Computed values

Calculations on a silicon dopant on a sulfur site in zinc blende ZnS (F-43m) (μi = μi(pure element) for every species) with r2SCAN with HSE06 band edges (remark: not checked against measurements) yield an E_form (EF at midgap) of 4.87 eV and a q minimizing the formation energy E_f(q) at EF = Eg/2 above the VBM of 0.00 e.
Calculations on a lead dopant on an antimony site in rhombohedral antimony telluride (R-3m) (μi = μi(pure element) for every species) with r2SCAN+rVV10 with HSE06 band edges (remark: an unsure finite-size correction; not checked against measurements) yield an E_form (EF at midgap) of -0.74 eV and a q minimizing the formation energy E_f(q) at EF = Eg/2 above the VBM of -1 e.
With HSE06, we obtain for Te on Se's site in gamma-InSe (R3m) (on the 3a site with 3 In neighbours at a mean 2.65 Å, with the pure elements as reservoirs) (remark: not checked against measurements) an E_form (EF at midgap) of 0.52 eV, a q minimizing the formation energy E_f(q) at EF = Eg/2 above the VBM of 0.00 e and a defect formation energy of the 0 charge state for EF at the valence band edge of 0.52 eV.
With r2SCAN+rVV10 with HSE06 band edges, we obtain for a carbon dopant on a cadmium site in cubic ordered Mg0.75Cd0.25Te (P-43m) (ordered structure, atoms exchanged with the bulk elements) (remark: not checked against measurements) an E_form (EF at midgap) of 6.11 eV and a q minimizing the formation energy E_f(q) at EF = Eg/2 above the VBM of 0.00 e.
With rev-vdW-DF2 with HSE06 band edges, we obtain for a gadolinium dopant on a germanium site in alpha-quartz germanium dioxide (P3121) (μi = μi(pure element) for every species) (remark: not converged with the cell's size; the guest's 4f shell is frozen; not checked against measurements) an E_form (EF at midgap) of -2.00 eV and a q minimizing the formation energy E_f(q) at EF = Eg/2 above the VBM of -1 e.
Calculations on a tantalum dopant on a gallium site in cubic ordered Ga0.875Al0.125As (F-43m) (ordered-alloy cell, site 4a, As coordination number 4, mean distance to these As atoms 2.46 Å, with elemental reference states as the atomic chemical potentials) with r2SCAN with HSE06 band edges (remark: not checked against measurements) yield an E_form (EF at midgap) of 2.27 eV and a q minimizing the formation energy E_f(q) at EF = Eg/2 above the VBM of 0.00 e.
Calculations on a platinum dopant on a strontium site in Aurivillius-phase strontium bismuth tantalate (Cmc21) (optimal growth conditions for doping, Pt at 0 eV and Sr at -6.16 eV on a chemical-potential scale where the pure elements are 0) with r2SCAN with HSE06 band edges (remark: not checked against measurements) yield an E_form (EF at midgap) of 2.16 eV.
Calculations on a scandium dopant on a lead site in rock salt lead sulfide (μi = μi(pure element) for every species) with HSE06 (remark: a hybrid suits this metal reservoir poorly; not checked against measurements) yield an E_form (EF at midgap) of -3.73 eV, a q minimizing the formation energy E_f(q) at EF = Eg/2 above the VBM of 1 e and a defect formation energy of the +1 charge state for EF at the valence band edge of -4.13 eV.
Calculations on an interstitial gold atom in magnesium aluminate spinel (μi = μi(pure element) for every species) with r2SCAN with HSE06 band edges (remark: a lower state may be missing; not checked against measurements) yield an E_form (EF at midgap) of 7.62 eV and a q minimizing the formation energy E_f(q) at EF = Eg/2 above the VBM of 1 e.
Calculations on a chlorine dopant on an arsenic site in tetragonal ordered AlSb0.5As0.5 (P-4m2) (ordered structure, atoms exchanged with the bulk elements) with r2SCAN+rVV10 with HSE06 band edges (remark: not checked against measurements) yield an E_form (EF at midgap) of 0.76 eV and a q minimizing the formation energy E_f(q) at EF = Eg/2 above the VBM of 2 e.
Calculations on a strontium dopant on an aluminum site in tetragonal ordered Ga0.5Al0.5Sb (P-4m2) (ordered structure, atoms exchanged with the bulk elements) with r2SCAN+rVV10 with HSE06 band edges (remark: not converged with the cell's size; not checked against measurements) yield an E_form (EF at midgap) of 0.72 eV and a q minimizing the formation energy E_f(q) at EF = Eg/2 above the VBM of -1 e.
Calculations on an interstitial platinum atom in cubic ordered InAs0.25P0.75 (P-43m) (ordered structure, atoms exchanged with the bulk elements) with HSE06 (remark: a lower state may be missing; a hybrid suits this metal reservoir poorly; not checked against measurements) yield an E_form (EF at midgap) of 1.14 eV, a q minimizing the formation energy E_f(q) at EF = Eg/2 above the VBM of 0.00 e, a defect formation energy of the +1 charge state for EF at the valence band edge of 0.79 eV and a defect formation energy of the 0 charge state for EF at the valence band edge of 1.14 eV.
Calculations on a calcium dopant on a gallium site in cubic ordered Ga0.75Al0.25P (P-43m) (ordered structure, atoms exchanged with the bulk elements) with HSE06 (remark: not checked against measurements) yield an E_form (EF at midgap) of 0.79 eV, a q minimizing the formation energy E_f(q) at EF = Eg/2 above the VBM of -1 e, a defect formation energy of the 0 charge state for EF at the valence band edge of 1.67 eV and a defect formation energy of the -1 charge state for EF at the valence band edge of 1.94 eV.
With r2SCAN with HSE06 band edges, we obtain for a rhenium dopant on a magnesium site in cubic ordered Mg0.25Zn0.75Se (P-43m) (ordered structure, atoms exchanged with the bulk elements) (remark: not checked against measurements) an E_form (EF at midgap) of 5.38 eV and a q minimizing the formation energy E_f(q) at EF = Eg/2 above the VBM of 1 e.
With r2SCAN+rVV10 with HSE06 band edges, we obtain for an interstitial silver atom in triclinic ordered GeSe0.25S0.75 (P-1) (ordered structure, atoms exchanged with the bulk elements) (remark: a lower state may be missing; not checked against measurements) an E_form (EF at midgap) of 1.27 eV and a q minimizing the formation energy E_f(q) at EF = Eg/2 above the VBM of 1 e.
With rev-vdW-DF2 with HSE06 band edges, we obtain for a cadmium dopant on an yttrium site in rhombohedral yttrium oxyfluoride (μi = μi(pure element) for every species) (remark: not checked against measurements) an E_form (EF at midgap) of 6.77 eV and a q minimizing the formation energy E_f(q) at EF = Eg/2 above the VBM of -1 e.
With r2SCAN with HSE06 band edges, we obtain for Se on O's site in ZrSiO4 (I41/amd) (with the pure elements as reservoirs) (remark: not checked against measurements) an E_form (EF at midgap) of 7.21 eV and a q minimizing the formation energy E_f(q) at EF = Eg/2 above the VBM of 0.00 e.
With rev-vdW-DF2 with HSE06 band edges, we obtain for a lead dopant on a zinc site in cubic ordered Mg0.125Zn0.875Se (F-43m) (ordered alloy, Wyckoff 4b, NN: 4 Se, d_avg = 2.47 Å, Δμi = 0 vs. pure elements) (remark: not checked against measurements) an E_form (EF at midgap) of 1.70 eV and a q minimizing the formation energy E_f(q) at EF = Eg/2 above the VBM of 0.00 e.
With r2SCAN+rVV10 with HSE06 band edges, we obtain for Cu on Ge's site in cristobalite-like GeSe2 (I-42d) (with the pure elements as reservoirs) (remark: not checked against measurements) an E_form (EF at midgap) of 1.81 eV and a q minimizing the formation energy E_f(q) at EF = Eg/2 above the VBM of -1 e.
Calculations on an interstitial platinum atom in cubic strontium titanate (Pm-3m) (μi = μi(pure element) for every species) with r2SCAN with HSE06 band edges (remark: a lower state may be missing; not checked against measurements) yield an E_form (EF at midgap) of 3.37 eV and a q minimizing the formation energy E_f(q) at EF = Eg/2 above the VBM of 2 e.
With r2SCAN with HSE06 band edges, we obtain for an interstitial sodium atom in orthorhombic lead zirconate (μi = μi(pure element) for every species) (remark: a lower state may be missing; not checked against measurements) an E_form (EF at midgap) of 0.01 eV and a q minimizing the formation energy E_f(q) at EF = Eg/2 above the VBM of 1 e.
With HSE06, we obtain for a tin dopant on a silicon site in orthorhombic silicon carbodiimide nitride (Aea2) (μi = μi(pure element) for every species) (remark: not checked against measurements) an E_form (EF at midgap) of 4.15 eV, a q minimizing the formation energy E_f(q) at EF = Eg/2 above the VBM of 0.00 e, a defect formation energy of the 0 charge state for EF at the valence band edge of 4.15 eV and a defect formation energy of the -2 charge state for EF at the valence band edge of 11.60 eV.
With r2SCAN+rVV10 with HSE06 band edges, we obtain for a vanadium dopant on an arsenic site in monoclinic arsenic triselenide (C2/m) (4i lattice site bonded to 6 Se, mean bond length 2.68 Å, formation energies referenced to the elements in their standard phases) (remark: not checked against measurements) an E_form (EF at midgap) of -2.22 eV and a q minimizing the formation energy E_f(q) at EF = Eg/2 above the VBM of 0.00 e.
With HSE06, we obtain for a palladium dopant on a cadmium site in zinc blende cadmium sulfide (F-43m) (μi = μi(pure element) for every species) (remark: a hybrid suits this metal reservoir poorly; not checked against measurements) an E_form (EF at midgap) of 2.23 eV, a q minimizing the formation energy E_f(q) at EF = Eg/2 above the VBM of 0.00 e, a defect formation energy of the +2 charge state for EF at the valence band edge of 1.46 eV, a defect formation energy of the +1 charge state for EF at the valence band edge of 1.74 eV, a defect formation energy of the 0 charge state for EF at the valence band edge of 2.23 eV and a defect formation energy of the -1 charge state for EF at the valence band edge of 3.77 eV.